First-principles data

Compound & Symmetry & Theory & Magnetic moment [μ_B/atom] \\
\hline
AgMnLi & P4/nmm, no. 129 & DFT (r2SCAN) & 0.00 \\